[TASK on r2SCAN geometries] silicon-doped InAs (F-43m) with a dopant concentration of 6.6×10²⁰ atoms/cm³ (3.7% of the arsenic replaced), regular array of uncharged dopant atoms, r2SCAN+rVV10-optimized cell of the undoped host, spin-orbit effects omitted (remark: the same calculation in HSE06 missed its lab check): optical bandgap increase with EF lowered rigidly in the undoped host bands to give the same hole count = 0.403 eV, conductivity effective mass of the undoped host with the same number of holes in the rigid-band model = 0.464 m₀, unscreened Drude plasma frequency of the pure host with equivalent rigid-band hole doping = 1.40 eV
[r2SCAN meta-GGA] C2/m β-Ga2O3 with 2.78% H-for-O substitution (1.6×10²¹ dopants per cm³), ordered array of neutral impurities, 3 nearest-neighbor Ga of which 1 tetrahedral, pure host's r2SCAN lattice, local symmetry Cs, spin-orbit coupling neglected (remark: the same calculation in HSE06 missed its lab check; another form is close in energy, and other methods may prefer it): Burstein–Moss shift ΔEBM (undoped host, rigid bands, same electron concentration) = 1.370 eV, optical mass for the same number of electrons added to the frozen bands of the undoped host = 0.485 m₀, unscreened ħω_p (undoped host, rigid bands, same electron concentration) = 2.12 eV
[TASK on r2SCAN geometries] tellurium-doped InAs (F-43m) with a dopant concentration of 2.8×10²⁰ atoms/cm³ (1.56% of the arsenic replaced), regular array of uncharged dopant atoms, r2SCAN+rVV10-optimized cell of the undoped host, spin-orbit effects omitted (remark: the same calculation in HSE06 missed its lab check): Burstein–Moss shift ΔEBM (undoped host, rigid bands, same electron concentration) = 1.230 eV, optical mass for the same number of electrons added to the frozen bands of the undoped host = 0.255 m₀, unscreened ħω_p (undoped host, rigid bands, same electron concentration) = 1.23 eV
[TASK on r2SCAN geometries] InGaZnO4 (R3m) with Si on 4% of the In sites (4.9×10²⁰ cm⁻³), crystal with Ga and Zn in separate layers, periodic array of neutral dopants, at the undoped r2SCAN lattice, no spin-orbit coupling (remark: the same calculation in HSE06 missed its lab check): Burstein–Moss shift ΔEBM (undoped host, rigid bands, same electron concentration) = 0.721 eV, optical mass for the same number of electrons added to the frozen bands of the undoped host = 0.369 m₀, unscreened ħω_p (undoped host, rigid bands, same electron concentration) = 1.35 eV
[TASK on r2SCAN geometries] cadmium-doped GaAs (F-43m) with a dopant concentration of 8.1×10²⁰ atoms/cm³ (3.7% of the gallium replaced), periodic charge-neutral doping, pristine r2SCAN lattice constants, SOC not included (remark: the same calculation in HSE06 missed its lab check): optical bandgap increase with EF lowered rigidly in the undoped host bands to give the same hole count = 0.465 eV, conductivity effective mass of the undoped host with the same number of holes in the rigid-band model = 0.404 m₀, unscreened Drude plasma frequency of the pure host with equivalent rigid-band hole doping = 1.67 eV
[LAK on r2SCAN geometries] hexagonal ZnO (P63mc) with Hf substituting for 2.78% of the Zn atoms (1.2×10²¹ cm⁻³), periodic charge-neutral doping, pristine r2SCAN lattice constants, SOC not included (remark: the same calculation in HSE06 missed its lab check): Burstein–Moss shift ΔEBM (undoped host, rigid bands, same electron concentration) = 1.856 eV, optical mass for the same number of electrons added to the frozen bands of the undoped host = 0.561 m₀, unscreened ħω_p (undoped host, rigid bands, same electron concentration) = 2.40 eV
[TASK on r2SCAN geometries] germanium-doped InAs (F-43m) with a dopant concentration of 5.6×10²⁰ atoms/cm³ (3.12% of the indium replaced), regular array of uncharged dopant atoms, r2SCAN+rVV10-optimized cell of the undoped host, spin-orbit effects omitted (remark: the same calculation in HSE06 missed its lab check): Burstein–Moss shift ΔEBM (undoped host, rigid bands, same electron concentration) = 1.381 eV, optical mass for the same number of electrons added to the frozen bands of the undoped host = 0.263 m₀, unscreened ħω_p (undoped host, rigid bands, same electron concentration) = 1.71 eV
[LAK on r2SCAN geometries] GaAs (F-43m) with Cd on 1.56% of the Ga sites (3.4×10²⁰ cm⁻³), periodic array of neutral dopants, at the undoped r2SCAN lattice, no spin-orbit coupling (remark: the same calculation in HSE06 missed its lab check): doping-induced increase in optical bandgap = 0.216 eV, hole optical effective mass = 0.440 m₀, bare plasma frequency ωp = 1.04 eV